Bi3Mg4Ba2Sb (P3m1)
functional: HSE06 with spin-orbit coupling
overall weight of one spin axis in the CB-edge spin texture with the HSE06 hybrid functional: 38 %
valence-band-edge valley splitting calculated with HSE06: 0.000 meV
Eg^dir − Eg (HSE06+SOC): 0.10 eV